Simulation summary

1. VNCl4 (P-1): the Bethe-Salpeter equation (on r2SCAN's bands) ΔE_ST 253.5 meV, lowest singlet exciton binding energy from the Bethe–Salpeter equation 1.649 eV, energy of the first bright exciton relative to the lowest singlet exciton 1109 meV
2. Li2Cu2TiS4 (I-42m): the Bethe-Salpeter equation (on r2SCAN's bands) ΔE_ST 51.1 meV, lowest singlet exciton binding energy from the Bethe–Salpeter equation 0.641 eV
3. Cs3RhClF5 (C2/m): the Bethe-Salpeter equation (on r2SCAN's bands) ΔE_ST 583.8 meV, lowest singlet exciton binding energy from the Bethe–Salpeter equation 3.821 eV, energy of the first non-dark singlet exciton relative to the lowest singlet 3109 meV
4. N2S3O (Cc): the Bethe-Salpeter equation (on r2SCAN's bands) ΔE_ST 1020.6 meV, lowest singlet exciton binding energy from the Bethe–Salpeter equation 1.812 eV
5. K3RhH4F10 (P-1): the Bethe-Salpeter equation (on r2SCAN's bands) ΔE_ST 608.1 meV, lowest singlet exciton binding energy from the Bethe–Salpeter equation 4.860 eV, energy of the first non-dark singlet exciton relative to the lowest singlet 3915 meV
6. tripotassium tetrathiovanadate (K3VS4) (Pnma): the Bethe-Salpeter equation (on r2SCAN's bands) ΔE_ST 203.9 meV, lowest singlet exciton binding energy from the Bethe–Salpeter equation 1.221 eV, energy of the first non-dark singlet exciton relative to the lowest singlet 259 meV
7. SnGeF4 (P21): the Bethe-Salpeter equation (on r2SCAN's bands) ΔE_ST 1012.3 meV, lowest singlet exciton binding energy from the Bethe–Salpeter equation 0.972 eV, energy of the first bright exciton relative to the lowest singlet exciton 0.000 meV
8. palladium(II) selenite (PdSeO3) (P21/m): the Bethe-Salpeter equation (on r2SCAN's bands) ΔE_ST 482.2 meV, lowest singlet exciton binding energy from the Bethe–Salpeter equation 1.273 eV, energy of the first bright exciton relative to the lowest singlet exciton 800 meV